First-principles data

At the rev-vdW-DF2 level, BiGeSbTe4 [C2/m, monoclinic] shows an electron band mass of 0.11 m_e. According to MACE-MPA-0 (machine-learned potential), a (1 0 0)-oriented surface of Hg2Sr3 [P4/mbm, tetragonal] (13.7 Å film) has a surface energy γ of 0.43 J m⁻². At the SCAN level, a 2D sheet of SSeW [R3m, rhombohedral] (1 layer) (remark: doubtful) shows an electron affinity (EA) of 4.14 eV. At the PBE level, a (1 0 0)-oriented surface of ordered Ta0.5Nb0.5C [C2/m, monoclinic] (15.7 Å film) shows an average nearest-neighbor distance of 2.176 Å, a vertical distance between the film's topmost and bottommost nuclei of 13.54 Å and a minimum nearest-neighbour distance of 2.064 Å. At the PBEsol level, the (10-10) surface of C14 TaCo2 [P63/mmc] (4.1 Å film) shows a workfunction of 4.19 eV. According to PBEsol, a neutral Si-on-C antisite defect (Si_C) (site 2 of 3) in a sheet of C3PbSi3Sn (32-atom cell) (remark: doubtful) has a D(E) averaged from about 0.4 eV below to about 0.4 eV above EF of 0.177 states/eV per atom. At the LDA level, Ba2HfZrSO5 [Imma] shows an electron band mass of 0.50 m_e. According to TPSS, a neutral Si-on-Cu antisite defect (Si_Cu) in stannite-type CoCu2S4Si (32-atom cell) (remark: not the ground state) has a D(E) averaged from about 0.4 eV below to about 0.4 eV above EF of 0.206 states/eV per atom, a spin polarization near EF of -86.98 %, a total spin moment ms of the cell of 9.002 μ_B and a largest single-site spin moment (m_max) of 1.851 μ_B.